Hf3SnSSe7 (space group P3m1, #156), neutral tin-on-hafnium antisite (site 3 of 3), 36-atom supercell, referenced to the pure elements; HSE06+D3(BJ) (remark: doubtful: it includes the strain energy of another functional's geometry); formation energy E_f: 3.73 eV
SbP5 (space group P21/m, #11); HSE06; computed E_gap: 0.00 eV
FrK2Au3Bi2 (space group R-3m, #166); HSE06; average volume per atom: 34.7 Å^3/atom
Zn2SiO4-V (space group Imma, #74), gold-on-silicon substitution, 1-in-4 replacement; r2SCAN; computed largest Eg near the Fermi energy: 1.754 eV; computed E_LUMO − E_HOMO: 0.199 eV [observed: undoped Zn2SiO4 (willemite, R-3): band gap = 5.4 eV]
M-type GdTaO4 (space group C2/c), Cr substituting for Ta, 1 in 4; PBEsol; a-axis length: 7.014 Å; b lattice parameter: 11.06 Å; unit-cell parameter c: 5.022 Å; average of the 4 shortest interatomic distances from the doping site: 1.735 Å; per-atom volume change ΔV/V0: -0.864 %
Hf2TaSi2 (space group P4/mbm), (100) surface, 10.2 Å film; r2SCAN; surface energy γ: 2.80 J m⁻²
Mg3ZnO4 (space group P4/nmm), (100) surface, 4.5 Å film; PBEsol+D3(BJ); E_vac − E_VBM: 3.77 eV
HgZnSe2 (space group I-42d, #122), (110) surface plane, 8.3 Å slab; r²SCAN+SOC (remark: doubtful: it includes the strain energy of another functional's geometry); surface energy γ: 0.29 J m⁻²
Y2Ir3Rh (space group R-3m), Co substituting for Rh, 1 in 4; LDA; N(E) within ~0.4 eV of EF: 0.812 states/eV per atom
SrHSBr (space group P63mc, #186), (11-20) surface plane, 9.3 Å slab; HSE12s; computed lowest direct bandgap: 4.756 eV
Ge3C (space group R-3m); PBEsol (remark: without LO-TO splitting); highest-frequency Γ mode without LO–TO splitting: 636 cm^-1
YRu4Sn6 (space group I-42m), (001) surface, 9.8 Å film; MACE-MPA-0 (machine-learned potential); surface energy γ: 1.13 J m⁻²
CaZnP (space group C2/m, #12); HSE06; computed E_gap: 1.14 eV
TaPd (space group P4/nmm), Mn substituting for Pd, 1 in 16; r2SCAN; a-axis length: 3.270 Å; unit-cell parameter c: 6.097 Å; average of the 14 shortest interatomic distances from the doping site: 2.912 Å; per-atom volume change ΔV/V0: -0.567 %
Ca3V2O8 (space group R-3m, #166); revTPSS (remark: doubtful: it includes the strain energy of another functional's geometry); heat of formation: -2.77 eV/atom [observed: Ca3V2O8 (R3c): formation enthalpy = -3777.9 kJ/mol (298 K)]
KIrS2 (space group R-3m, #166); HSE06; computed E_gap: 2.33 eV
Ca2Pt4GaSi3 (space group C222, #21), arsenic-on-silicon substitution (5-fold site), 1-in-9 replacement; r2SCAN; N(E) within ~0.4 eV of EF: 0.387 states/eV per atom
CaAgTaS4 (space group Cmcm, #63); HSE06; computed largest Eg near the Fermi energy: 2.787 eV; computed E_LUMO − E_HOMO: 2.787 eV
SrIn2I4 (space group C2/m, #12), (001) surface plane, 16.4 Å slab; PBEsol; E_vac − E_VBM: 5.43 eV
Y2ScAlN4 (space group I-4, #82), neutral scandium-on-aluminum antisite, periodic cell with 40 atoms; r2SCAN; computed largest Eg near the Fermi energy: 2.485 eV; computed E_LUMO − E_HOMO: 2.485 eV
La8Rh3Co (space group R-3m, #166), zirconium-on-lanthanum substitution (next to 3 Rh), 1-in-16 replacement; r²SCAN-L (remark: doubtful: it includes the strain energy of another functional's geometry); substitutional energy: 0.85 eV
BaPdTe (space group I41md, #109); HSE06; computed E_gap: 1.02 eV
Ba4La4Sb3As (space group Amm2, #38); HSEsol; computed E_gap: 0.00 eV
V6MnIn (space group Pm-3, #200), neutral indium vacancy, periodic cell with 32 atoms; HSE12s; N(E) within ~0.4 eV of EF: 0.953 states/eV per atom